Crystal & Symmetry & Case & Method & Surface energy [J/m2] \\
\hline
Tc2H & P-3m1 & (0001) facet, another cut & r²SCAN+rVV10 & 2.35 \\
Pt3Cd & Pmma & (100) facet & PBE & 1.12 \\